DFT results

O vacancy with added H near the interface of amorphous Al$_{2}$O$_{3}$ on monolayer WSe$_{2}$, 1.7 Å into the amorphous Al2O3 from interface 1 / r2SCAN+rVV10 (remark: one site in one model; shallow levels aren't counted) / stable charge across the gap of monolayer WSe2: 1 e
interstitial O near the interface of amorphous HfO2 on monolayer WSe2, 6.8 Å into the amorphous HfO2 from interface 2, bonded to 2 Hf + 1 O at charge 0, bonded to 3 Hf at charge -2 / HSE06+D3(BJ) (remark: one site in one model; shallow levels aren't counted; its depth differs with its charge) / stable charge across the gap of monolayer WSe2: -2 e